{"formula": "Zr10WSb5", "sg": "No. 97", "xc": "r²SCAN", "electric field gradient (EFG) Vzz at tungsten nuclei [×10²¹ V/m²]": 16.8, "W-site field-gradient asymmetry parameter": 0.00}
{"formula": "Cs2Rb3TlBr6", "sg": "No. 12", "xc": "r2SCAN+rVV10", "electric field gradient (EFG) Vzz at cesium nuclei [×10²¹ V/m²]": 1.33, "Cs-site field-gradient asymmetry parameter": 0.90, "unsigned quadrupole coupling constant (QCC) of Cs [MHz]": 0.110, "highest ν_NQR(Cs) [MHz]": 0.022, "electric field gradient (EFG) Vzz at thallium nuclei [×10²¹ V/m²]": 1.59, "Tl-site field-gradient asymmetry parameter": 0.95}